Computed values

Pb2CdS3 in P-3m1
functional: PET-MAD-S 1.6 (machine-learned potential)
single-crystal elastic constant C44: 35.63 GPa

In5GaP5Sb in P3m1, same cell size and shape as In5GaAs5Sb
functional: r2SCAN
single-crystal elastic constant C44: 25.80 GPa
Voigt-Reuss-Hill Poisson ratio ν_VRH: 0.212
longitudinal sound velocity v_l (polycrystalline): 4.271 km/s
polycrystalline transverse sound velocity: 2.582 km/s
Debye temperature from elastic constants: 277.7 K

KTlCl2 in P-3m1
functional: PET-MAD-S 1.6 (machine-learned potential)
single-crystal elastic constant C44: 12.71 GPa
Voigt-Reuss-Hill Poisson ratio ν_VRH: 0.286
longitudinal sound velocity v_l (polycrystalline): 2.829 km/s
polycrystalline transverse sound velocity: 1.548 km/s
Debye temperature from elastic constants: 161.4 K

Ba2InSbO6 in P4/mmm
functional: PET-MAD-S 1.6 (machine-learned potential)
single-crystal elastic constant C44: 69.84 GPa
Voigt-Reuss-Hill Poisson ratio ν_VRH: 0.246
longitudinal sound velocity v_l (polycrystalline): 5.871 km/s
polycrystalline transverse sound velocity: 3.406 km/s
Debye temperature from elastic constants: 461.9 K